formula & system & theory & remark & result \\
\hline
gas-phase HfCl$_{4}$ + Ga(CH$_{3}$)$_{3}$ ligand-exchange product complex before dissociation into Hf(CH$_{3}$)Cl$_{3}$ and Ga(CH$_{3}$)$_{2}$Cl & spin multiplicity 1 & PBE0-D3(BJ)//ωB97X-D3(BJ) & not checked against measurements & relative enthalpy at 298 K (vs. separated reactants) -49.1 kJ mol⁻¹ \\
bimolecular gas-phase exchange NiCl$_{2}$ + SiH(CH$_{3}$)$_{3}$ → NiHCl + SiCl(CH$_{3}$)$_{3}$ & - & transition-state theory with Eckart tunneling on ωB97M-V//ωB97X-D3(BJ) & not checked against measurements & log₁₀[k$_{∞}$(100 °C)/(cm³ molec⁻¹ s⁻¹)] -18.5; log₁₀[k$_{∞}$(200 °C)/(cm³ molec⁻¹ s⁻¹)] -17.5; log₁₀[k$_{∞}$(300 °C)/(cm³ molec⁻¹ s⁻¹)] -16.8; log₁₀[k$_{∞}$(400 °C)/(cm³ molec⁻¹ s⁻¹)] -16.3 \\